PBE run on FeCuBaYO5 (space group P4mm, no. 99), -0.5% equibiaxial strain in (001) (remark: doubtful) finished: spin polarization around the Fermi energy = -11.49 %, mean in-plane stress σ∥ (positive = tensile) = -1.626 GPa
PBEsol run on TaVS2Se2, sheet finished: spin polarization around the Fermi energy = 7.25 %, maximum local spin moment = 0.848 Bohr magnetons